Computed values

formula, space group, case, method, calculated smallest direct gap [eV]
RuSbAs, P21/c, -, HISS+SOC, 1.355
PbTe2, Pnnm, "(001) surface, 4.7 Å film", HISS+SOC, 0.947
YInSe3, P21/m, -, HSE06, 2.278
Ga2AlPAs2(010) surface, Imm2, t_film = 7.9 Å, r2SCAN+D3(BJ), 1.797
SnGe2(110) surface, Imma, 11.9 Å layer with hydrogen surface passivation, PBEsol, 0.744
BaSn2O3, Imma, -, HSE12, 1.640
orthorhombic LaTaO4, -, -, N12-SX, 5.371
RbInPo, Cmcm, "(001) surface, 13.8 Å film", HSE06, 0.896